First-principles data

1. gaseous FeCpEt(CO)2⁻, doublet, anion of: dicarbonyl(cyclopentadienyl)(ethyl)iron: ωB97X-D3(BJ) distance from the Fe centre to the nearest ligand C atom 1.752 angstrom, longest Fe–C distance from the central atom to a ligand 2.347 angstrom, narrowest C–Fe–C angle 88 degrees, largest C–Fe–C bond angle 96 degrees, minimum C–Fe–Cp angle 122 degrees, largest C–Fe–Cg angle (Cg = Cp ring centroid) 126 degrees